{"compound": "low-density a-InGaZnO4 (ρ = 4.75 g/cm³)", "system": "O atom (bonded to 1 In, 1 Ga and 1 Zn at 1.80 to 2.10 Å), sample 4, generated by quenching, no defect introduced", "method": "HSE06 on r2SCAN geometries", "remark": "such values missed their lab check; a learned potential made the glass", "quadrupole coupling C_Q of ¹⁷O [MHz]": 4.82}